Simulation summary

crystal	system	method	remark	result
single Pb atom on freestanding graphene with a H-terminated four-atom hole (one C and its three neighbours), one H on each of 6 rim atoms	adsorbed state, relaxed	r²SCAN+rVV10	-	Bader charge of Pb 0.91 e; Hirshfeld moment of Pb 0.00 μB; net spin moment 0 μB; shortest Pb-C distance 2.41 Å
one Pb atom on a substrate-free 1H-WSe2 single layer with an isolated Se vacancy in the upper atomic plane of Se	initial adsorption site, atom arriving from below	r²SCAN+rVV10	-	Bader charge of Pb 0.20 e; Hirshfeld moment of Pb 1.46 μB; net spin moment 2 μB; shortest Pb-Se distance 2.79 Å
one Pb atom on a substrate-free 1H-WS2 single layer with an isolated S vacancy in the upper atomic plane of S	initial adsorption site, atom arriving from below	r²SCAN+rVV10	-	Bader charge of Pb 0.68 e; Hirshfeld moment of Pb 0.73 μB; net spin moment 0 μB; shortest Pb-S distance 2.75 Å
interstitial Pb atom in fluorinated silicate glass (SiOF) containing 7% F	q = +1, average of the lowest-energy sites of the cells	DFT (r2SCAN)	the glass is a bond-switching model	Bader charge of Pb 0.90 e; net spin moment 1 μB